Calculated properties

Formula & Space group & System & experimental value & Theory & Remark & Result \\
\hline
tetragonal AgGeV & P4/nmm & on the lattice of MgVGe & - & r2SCAN & - & mean distance to the nearest neighbour 2.648 Å; mean distance from the Ag site to its 9 nearest neighbours 2.855 Å \\
Zr4S2Se5Te & P3m1 & on the lattice of Sn4S2Se5Te & - & HSE06 & - & theoretical band gap 0.00 eV \\
triclinic BrClHfS$_{2}$ & P1 & - & - & LDA & - & mean electron mass 2.37 electron masses \\
monoclinic PSbSnSr$_{2}$ & P2$_{1}$/m & - & - & r2SCAN & - & mean electron mass 0.20 electron masses \\
Nb6VAl & Pm-3 & - & - & PET-MAD-S 1.6 (machine-learned potential) & - & longitudinal speed of sound in a polycrystal 5.101 km/s; transverse speed of sound in a polycrystal 2.336 km/s; elastic Debye temperature 301.7 K \\
rhombohedral Al$_{3}$In$_{2}$Sb$_{5}$ & R-3m & - & - & r2SCAN & - & energy of formation 0.00 eV per atom \\
Fe2Co4AlGaC2 & I4/mmm & - & - & r²SCAN+rVV10 & - & net moment 0.79 μB per atom \\
BaMgPH & P63mc & - & - & PET-OMat-S+D3(BJ) (machine-learned potential) & - & elastic constant C44 34.74 GPa; Poisson's ratio (Hill average) 0.225; longitudinal speed of sound in a polycrystal 4.814 km/s; transverse speed of sound in a polycrystal 2.867 km/s; elastic Debye temperature 334.5 K \\
rhombohedral Co$_{2}$Ge$_{2}$Ni & R3m & - & - & LDA & - & density of states within about 0.2 eV of the Fermi level 0.474 states/eV per atom \\
tetragonal Hf$_{4}$PdPt & P4/mmm & +1.2% uniaxial strain along [001] & - & PET-OMAD-S (machine-learned potential) & - & volume 18.9 Å³ per atom \\
HfMoSi2C4 & P3m1 & +2% biaxial strain in the (0001) plane, other dimensions held & - & LDA+SOC & doubtful: the average over energy may be far from the value at the Fermi level itself, and can even change the other way & density of states within about 0.2 eV of the Fermi level 0.342 states/eV per atom \\
monoclinic Bi$_{2}$CaIn$_{4}$ & C2/m & - & - & PBEsol & - & elastic Debye temperature 132.9 K \\
NiNbTe & P3m1 & - & - & rVV10 & - & volume 19.3 Å³ per atom \\
rhombohedral Ge$_{2}$O$_{3}$ & R-3 & - & - & LDA & - & volume 12.8 Å³ per atom \\
orthorhombic GaIrS & Pmn2$_{1}$ & - & - & PET-OMat-S (machine-learned potential) & - & energy of formation -0.40 eV per atom \\
tetragonal AgGaS$_{2}$ & - & -1.5% biaxial strain in the (001) plane & unstrained AgGaS2 (I-42d): band gap 2.73 eV (direct) & DD-r²SCANH & - & theoretical smallest direct gap 2.616 eV \\
rhombohedral CoCu$_{2}$La & R3m & - & - & r2SCAN & - & density of states within about 0.2 eV of the Fermi level 0.831 states/eV per atom; mean Fermi velocity 3.217 10⁵ m/s \\
monoclinic Cl$_{2}$Se$_{2}$Th & C2/m & - & - & r²SCAN+rVV10 & doubtful: it includes the strain energy of another functional's geometry & energy of formation -1.89 eV per atom \\
Ir2PdGa3 & P4/mmm & +1.5% shear strain between [100] and [001] & - & MACE-MPA-0 (machine-learned potential) & - & lowest optical phonon at the zone centre (negative if imaginary) 38.99 cm⁻¹ \\
orthorhombic NbNi$_{2}$ & Immm & +1.2% biaxial strain in the (001) plane & - & LDA (VWN) & - & density of states within about 0.2 eV of the Fermi level 0.737 states/eV per atom; mean Fermi velocity 3.577 10⁵ m/s \\
tetragonal BrIORb$_{4}$ & I4mm & - & - & r2SCAN & doubtful & static permittivity 9.0 \\
orthorhombic As$_{3}$Sc$_{4}$Se & Cmmm & on the lattice of Sc4As3S & - & r2SCAN & - & resistivity at 300 K 14.8 μΩ cm \\
Mg2Hg5S7 & R3m & - & - & HSE06 & - & theoretical smallest direct gap 0.996 eV \\
monoclinic H$_{2}$IK & P2$_{1}$/m & - & - & HSE06+D3 & without LO-TO splitting & top optical phonon 4366 cm⁻¹ \\
CsCl-type RuV & - & - & - & PBEsol & - & density of states within about 0.4 eV of the Fermi level 1.621 states/eV per atom; shear modulus (Hill average) 90.03 GPa; Young's modulus (Hill average) 243.7 GPa; elastic constant C11 366.8 GPa; elastic constant C12 231.7 GPa; elastic constant C44 109.1 GPa \\
orthorhombic BeZr & Cmcm & - & - & PBEsol & without LO-TO splitting & top optical phonon 540 cm⁻¹ \\
tetragonal CoPrSi & P4/nmm & - & - & r2SCAN & doubtful & energy of formation -0.65 eV per atom \\
B7N4P3 & I-4m2 & - & - & AM05 & - & hole mass (harmonic mean over directions) 0.325 m_e \\
tetragonal HfSn$_{2}$Te$_{8}$Zr & I-4m2 & - & - & r2SCAN & - & theoretical band gap 0.00 eV \\
hexagonal MoN$_{2}$ & P-6m2 & -3% biaxial strain in the (0001) plane, other dimensions held & - & SCAN & - & theoretical band gap 1.02 eV \\
orthorhombic NbTa$_{3}$W$_{4}$ & Cmmm & - & - & HSE06 & - & density of states within about 0.2 eV of the Fermi level 0.624 states/eV per atom \\
α-GeTe & R3m & +2.25% shear strain between [0001] and [1-100] & unstrained GeTe (R3m): optical gap 0.8 eV (crystalline, approximate absorption edge, probably Burstein-shifted above the true gap) & LDA & - & theoretical band gap 0.41 eV \\